DFT results

formula, space group, system, functional, remark, result, experiment
2Ha-TaSe2, -, "substitutional Zr on the Ta site, 1 in 8", rVV10, -, a-axis lattice constant 3.522 Å; c lattice constant 13.07 Å; average nearest-neighbor distance at the 6-coordinate dopant site 2.704 Å; change in cell volume per atom 1.532 %, -
Tl3BO3, "P63/m, No. 176", "neutral vacant Tl site, 28-atom cell, from the pure elements", SevenNet-l3i5 (machine-learned potential), -, E_f 1.0 eV, -
L12 TaIr3, "Pm-3m, No. 221", "substitutional Mn on the Ta site, 1 in 8", r2SCAN, doubtful, substitution energy 2.1 eV, -
(010) Bi3SbTe6 surface, "P21/m, No. 11", 4.3 Å film, LDA, -, calculated band gap 1.1 eV, -
(110) Sc5Ir4Ga surface, "P4/mmm, No. 123", 4.5 Å film, r2SCAN, -, workfunction 3.8 eV, -
HfS3, P21/m, -, vdW-DF-cx, -, calculated width of the largest electronic gap close to EF 1.022 eV; calculated energy of the lowest unoccupied state relative to the highest occupied state 1.022 eV, "optical gap = 1.95 eV (ZrSe3 type, diffuse reflectance spectroscopy)"
Cu4ZnCdSi2S4Se4, "P1, No. 1", -, AM05, -, calculated band gap 0.8 eV, -
AgSn2TeSe3, "R-3m, No. 166", "neutral interstitial Ar, 28-atom cell, from the pure elements", optB88-vdW, doubtful: it includes the strain energy of another functional's geometry, E_f 0.5 eV, -
SrAs3, "C2/m, No. 12", "substitutional Ge on the As site (6-fold site), 4.17% Ge", r2SCAN, -, a-axis lattice constant 9.693 Å; cell length b 7.669 Å; c lattice constant 5.940 Å; average nearest-neighbor distance at the 2-coordinate dopant site 2.470 Å; change in cell volume per atom -0.171 %, -
TaSe3, "P21/m, No. 11", -, OFR2, doubtful: it includes the strain energy of another functional's geometry, formation energy per atom -0.7 eV atom⁻¹, -
2H-ZnS, -, "substitutional Pt on the Zn site, 1 in 18", PBEsol, -, total magnetic moment per cell 2 μ_B; largest local magnetic moment (spin contribution) 0.764 μ_B, -
HfZrBiSb, P-3m1, "(11-20) surface, 6.2 Å film", HSE06, -, workfunction 4.1 eV, -
KSnFBr2, P21/m, -, PET-MAD-S 1.6+D3(BJ) (machine-learned potential), -, formation energy per atom -1.9 eV atom⁻¹, -
LaPdSb2, -, "(100) surface slab, about 9 Å thick, with As for the outermost Sb", optPBE-vdW, -, electronic density of states near the Fermi level (within about 0.2 eV) 0.582 states/eV per atom, -
WAl3, "C2/m, No. 12", "substitutional Zr on the W site (11-fold site), 6.25% Zr", r2SCAN, -, electronic density of states near the Fermi level (within about 0.4 eV) 0.219 states/eV per atom, -
CsNaTlBi, "R3m, No. 160", "neutral Na self-interstitial, 32-atom cell, from the pure elements", PBEsol, -, E_f 0.2 eV, -
Ga3PAs2, -, "(010) film, about 10 Å thick ({10-10} on the underlying hexagonal axes), with Sb for the outermost As", optB86b-vdW, -, IP 4.1 eV, -
CoNi, R-3m, "(10-11) surface, 8.5 Å film", PBEsol, -, workfunction 4.9 eV, -
ordered MgSb1.5As0.5, "Cm, No. 8", -, SOGGA, doubtful: it includes the strain energy of another functional's geometry, formation energy per atom -0.1 eV atom⁻¹, -
BaMgO2, "Pnma, No. 62", -, MACE-MPA-0 (machine-learned potential), -, formation energy per atom -2.7 eV atom⁻¹, -
TaNi9Zn2, P4/mmm, "In substituting for Zn, 1 in 8", SOGGA, doubtful: it includes the strain energy of another functional's geometry, substitution energy 0.2 eV, -
AgBC4N4, "P-43m, No. 215", "substitutional Te on the Ag site, 1 in 4", rev-vdW-DF2, -, total magnetic moment per cell 0.999 μ_B; largest local magnetic moment (spin contribution) 0.456 μ_B, -
Nb6WIr, "Amm2, No. 38", "substitutional Ti on the Nb site (site 1 of 4), 1 in 24", PET-OMat-S (machine-learned potential), -, substitution energy 0.0 eV, -
HfSi2, C2/c, "In substituting for Hf, 1 in 10", r²SCAN+rVV10+SOC, -, electronic density of states near the Fermi level (within about 0.4 eV) 0.266 states/eV per atom, -
Ti2Ru4Ni2AlSi3, "I4mm, No. 107", -, PBEsol, -, calculated band gap 0.0 eV, -
Nb4Rh, R-3m, "(11-20) surface, 9.1 Å film", rev-vdW-DF2, -, workfunction 4.6 eV, -
V3Ni, Pm-3n, "Zr substituting for V, 1 in 24", HSE06, -, electronic density of states near the Fermi level (within about 0.4 eV) 0.775 states/eV per atom, -
Sr2ScBiO6, R-3, "(11-20) surface, 11.6 Å film", HSEsol, doubtful: it includes the strain energy of another functional's geometry, surface energy per unit area 1.2 J m-2, -
KCaSbI6, "P312, No. 149", -, MACE-MPA-0+D3(BJ) (machine-learned potential), -, cell volume per atom 44 A^3/atom, -
(100) La3Mn2N5 surface, "Immm, No. 71", 5.4 Å film, PBEsol, not the ground state; doubtful: the cell's symmetry or starting geometry may have kept it from a lower structure, workfunction 3.4 eV, -
BaYb2NiO5, -, "(100) surface slab, about 7 Å thick, with Co for the outermost Ni", PBEsol, -, workfunction 3.1 eV, -
HfZr5NbN7, "R3m, No. 160", "neutral Hf antisite on the Zr site (site 4 of 5), 42-atom cell, from the pure elements", HSE06, doubtful: it includes the strain energy of another functional's geometry, E_f 0.1 eV, -